First-principles data

1. bare TiN(111), ending in Ti, surface Ti atom (bonded to 3 N, and to 2 O of the adsorbate; 0.1 Å above the adsorbate-free surface's top heavy atom) beside reacted RuO4 (split into Ru (on Ti) and 4 × O (on Ti)), at a coverage of 1.08/nm²: r²SCAN ΔSCF on r²SCAN+rVV10 geometries (remark: its lab check passed, but had no case like this; its calibration, in a metal, may not carry over; other products may be lower) EB(Ti 2p3/2) (EF = 0, calibrated to one experimental line) 454.86 eV